First-principles data

crystal	symmetry	theory	bulk modulus [GPa]
InCuCd2S4	I-42m, no. 121	DFT (PBEsol)	68
Ca4AsTe2Cl	I4/mmm, no. 139	PET-MAD-S 1.6 (machine-learned potential)	36